formula  symmetry  case  theory  calculated energy gap [eV]  measured
TiTaSi4  F222  +4.5% uniaxial strain along [100]  AM05  0.0  -
orthorhombic ZrHf2GeO8  Cmmm  -  HSEsol  4.1  -
tetragonal GaTlSe2  I4/mcm  -  HSE06  0.7  GaTlSe2 (monoclinic, C2/c): band gap 1.95 eV (indirect)
Mo4SSeTe6  Pm  -  PBEsol  0.4  -
monoclinic AlGa2InO6  Cm  -  PBEsol+D3(BJ)  2.3  -
monoclinic Al2Ga2PAs3  Cm  +2% uniaxial strain parallel to [100]  HSE06@PBE  1.8  -
hexagonal AlBN2  P-6m2  -  rev-vdW-DF2  3.0  -
TiSiC2  P3m1  on the lattice of ZrSiC2  HSE06  1.6  -
trigonal CdMgSSe  P3m1  (10-10) biaxial strain, ε = -2.4%  AM05  1.5  -
orthorhombic NbTaK2O6  Pmm2  -  GW (G0W0 from PBE)  3.1  KTa0.5Nb0.5O3 (alloy): band gap 3.6 eV
Ta5NbC6  P-6  on the lattice of Ta5NbN6  PBE  0.0  -
MoWSe3Te  -  freestanding sheet, uniaxial ε = -1.5% along the shortest lattice translation  HSE06@PBE  1.9  -
orthorhombic SnGe3O8  Immm  -  HSE06  2.7  -
TaOS  Cmmm  on the lattice of TaOSe  PBE  0.0  -
tetragonal Zr5CN4  I4/m  -  PBEsol  0.0  -
Mn4InAlB4  Cmmm  no spin  PBEsol  0.0  -